Calculated properties

P2 Ta1 Ti1 in Pc was studied in RPA@PBEsol (remark: doubtful: it includes the strain energy of another functional's geometry), where its enthalpy of mixing ΔH_mix from the I41md end members TiP and TaP equals 12.54 meV atom⁻¹.